DFT results

Compound  Symmetry  System  Method  Remark  Result
MgCuAs  P4/nmm  electrons  r2SCAN+SOC  The undoped crystal's own electrons and holes change the coefficient by 10 μV/K or more up to 10¹⁹ per cm³ at 300 K, up to 10²⁰ at 600 K and up to 10²⁰ at 900 K, and the second set's often at heavier doping and lower temperature too. Those values, of which some even have their sign reversed, hang on the gap, and on giving electrons and holes the same relaxation time. r2SCAN usually makes a gap too narrow. HSE06 gives these bands a gap of 0.16 eV  highest power factor over relaxation time (300 K) 7.9 ×10¹⁰ W/(m K² s); highest power factor over relaxation time (600 K) 30 ×10¹⁰ W/(m K² s); highest power factor over relaxation time (900 K) 66 ×10¹⁰ W/(m K² s)
ScGa2AlO6  C2/c, monoclinic  -  r2SCAN  -  nearest neighbours (Ga–O) 1.82 Å; nearest neighbours (Al–O) 1.87 Å; nearest neighbours (Sc–O) 2.02 Å
FePtSbO6  P-31c, trigonal  -  r2SCAN+U  -  energy above hull 64 meV/atom; density 7.86 g/cm³; formation energy with spin-orbit coupling -1.312 eV/atom
CsReF8  P4/nmm  -  r2SCAN  -  vibrational free energy (50 K) 56 meV/atom; vibrational free energy (100 K) 50 meV/atom; vibrational free energy (200 K) 31 meV/atom; vibrational free energy (298 K) 5 meV/atom; vibrational free energy (600 K) -115 meV/atom; vibrational free energy (1000 K) -329 meV/atom
SrMg2Pt  Cmcm, orthorhombic  -  PBEsol+SOC  -  plasma energy 3.7 eV; root mean square Fermi speed 0.50 ×10⁶ m/s; coupling weighted logarithmic mean phonon energy 12 meV; coupling weighted root mean square phonon energy 17 meV; lambda times mean square phonon energy 74 meV²; phonon energy below which half of lambda lies 11 meV
potassium hexanitroruthenate(II)  R-3, rhombohedral  electrons  HSE06+SOC  The electrons are so heavy that they may hop rather than move in bands, which the calculation assumes  Seebeck coefficient at 900 K (doping 1e+18 per cm³) -828 μV/K; Seebeck coefficient at 900 K (doping 1e+19 per cm³) -630 μV/K; Seebeck coefficient at 900 K (doping 1e+20 per cm³) -431 μV/K; Seebeck coefficient at 900 K (doping 1e+21 per cm³) -230 μV/K
NaHoSe2  R-3m, rhombohedral  temp. 600 K  r2SCAN+rVV10  -  lattice thermal conductivity (a) 2.3 W/(m K); lattice thermal conductivity (b) 2.3 W/(m K); lattice thermal conductivity (c) 0.84 W/(m K)
Y2MoO6  I41/acd  at 300 K  r2SCAN  -  lattice thermal conductivity within one 100 nm grain (a) 2.9 W/(m K); lattice thermal conductivity within one 100 nm grain (b) 2.9 W/(m K); lattice thermal conductivity within one 100 nm grain (c) 1.4 W/(m K)
KTbS2  R-3m, rhombohedral  electrons  r2SCAN+SOC  -  highest power factor over relaxation time (300 K) 12 ×10¹⁰ W/(m K² s); highest power factor over relaxation time (600 K) 34 ×10¹⁰ W/(m K² s); highest power factor over relaxation time (900 K) 62 ×10¹⁰ W/(m K² s)
In6Se7  P21/m, monoclinic  -  r2SCAN+SOC  The undoped crystal's own electrons and holes change the coefficient by 10 μV/K or more up to 10¹⁹ per cm³ at 300 K, up to 10¹⁹ at 600 K and up to 10²⁰ at 900 K, and the second set's often at heavier doping and lower temperature too. Those values, of which some even have their sign reversed, hang on the gap, and on giving electrons and holes the same relaxation time. r2SCAN usually makes a gap too narrow. HSE06 gives these bands a gap of 0.30 eV  undoped conductivity over relaxation time (best conducting, 300 K) 0.28 ×10¹⁸ per Ω m s; undoped conductivity over relaxation time (best conducting, 600 K) 1.3 ×10¹⁸ per Ω m s; undoped conductivity over relaxation time (best conducting, 900 K) 3.1 ×10¹⁸ per Ω m s; undoped conductivity over relaxation time (second, 300 K) 0.25 ×10¹⁸ per Ω m s; undoped conductivity over relaxation time (second, 600 K) 1.3 ×10¹⁸ per Ω m s; undoped conductivity over relaxation time (second, 900 K) 2.8 ×10¹⁸ per Ω m s
Sb3Te2S  P-3m1, trigonal  -  r2SCAN+rVV10  -  volume 30 Å³ per atom
AgCo2F6  P-1  at 300 K  r2SCAN+U  -  lattice thermal conductivity 3.2 W/(m K); isotopically pure lattice thermal conductivity 3.2 W/(m K); lattice thermal conductivity in 100 nm grains 2.8 W/(m K); lattice thermal diffusivity 1.1 mm²/s; isochoric heat capacity 2.85 MJ/(m³ K); heat capacity weighted anharmonic linewidth percent of frequency 3.5
Ba2HI2F  P-4m2, tetragonal  -  r2SCAN+rVV10  -  rms displacement at 298 K (Ba, c) 0.125 Å; rms displacement at 298 K (Ba, perpendicular to c) 0.100 Å; rms displacement at 298 K (H, c) 0.174 Å; rms displacement at 298 K (H, perpendicular to c) 0.168 Å; rms displacement at 298 K (I, c) 0.127 Å; rms displacement at 298 K (I, perpendicular to c) 0.119 Å
La2MnInSe5  Cmc21, orthorhombic  -  r2SCAN+rVV10  has imaginary modes  most imaginary phonon frequency -36 cm-1
titanite-type CaAlSiO4F  -  -  r2SCAN  -  rms displacement along one axis at 298 K (Ca) 0.090 Å; rms displacement along one axis at 298 K (Al) 0.060 Å; rms displacement along one axis at 298 K (Si) 0.056 Å; rms displacement along one axis at 298 K (O) 0.074 Å; rms displacement along one axis at 298 K (F) 0.078 Å
ZnGaON  Pca21  at 600 K  r2SCAN  -  lattice thermal conductivity 18 W/(m K); isotopically pure lattice thermal conductivity 18 W/(m K); lattice thermal conductivity in 100 nm grains 9.1 W/(m K); lattice thermal diffusivity 5.5 mm²/s; isochoric heat capacity 3.29 MJ/(m³ K); heat capacity weighted anharmonic linewidth percent of frequency 1.8